DFT results

Within r2SCAN+rVV10, the reaction SiH2* → Si* + H2(g) (elimination from an adsorbed fragment; the group's H leaves with one of its own H atoms) bridging the two atoms of one dimer (Si and Si) on H/Si(001)-(2×1), H-covered everywhere but the reaction site (in-plane supercell area 2.36 nm²) is found to have a zero-point energy difference between transition state and initial state of -0.13 eV and a ZPE correction to the reaction energy, with separated products as the final state of -0.15 eV.